Simulation summary

DFT-r2SCAN gives the (001) face of AsSc3Te (P21/m, no. 11) (outermost layer Sc, subsurface Te) a surface energy per unit area of 0.85 J/m².
DFT-r2SCAN predicts that the (101) face of Ni2Sb2Sr (I4/mmm, no. 139) (outermost layer a half-occupied layer of Sr, subsurface Ni) has a surface energy per unit area of 0.81 J/m².
r²SCAN+U+rVV10 gives the (100) face of Mn(H2PO4)2·2H2O (P21/c, no. 14) (outermost layer 2 H (out of H2O), subsurface a half-occupied layer of O, H, O (out of H2O) and HO2) a surface energy per unit area of 0.36 J/m².
DFT-r2SCAN gives the (0001) surface of BaAlGe (P-6m2) (ending in half a plane of Ba over AlGe) a surface energy per unit area of 0.89 J/m².